Ba4Mn3CmO12 (C2/m, No. 12) was studied in r²SCAN+U shifted to the HSE06 gap, where its refractive index at 589 nm (along b) equals 2.44, its refractive index at 589 nm (at 34° from a) equals 2.49 and its refractive index at 589 nm (at 54° from c) equals 2.74.
Within r²SCAN shifted to the HSE06 gap, BaRhV2O8 (P-3, No. 147) is found to have a refractive index at 589 nm (across c) of 2.22 and a refractive index at 589 nm (along c) of 2.52.